Computed values

[PBEsol] rhombohedral NaLaSe₂ (R-3m): ⟨ε∞⟩ = 6.074, long-wavelength refractive index n∞ averaged over polarisation directions = 2.465, birefringence Δn (ne − no) = -0.306
[LDA] C54-titanium disilicide, +1.6% (100) biaxial strain, out-of-plane dimension fixed: DOS near EF (about ±0.2 eV) = 0.391 states/eV per atom
[LDA] orthorhombic GaAl₂As₃ (Immm): calculated electronic band gap = 0.00 eV
[SevenNet-l3i5 (machine-learned potential)] hexagonal YAuSi (P-6m2) (remark: without LO-TO splitting): top zone-centre optical mode = 302 cm⁻¹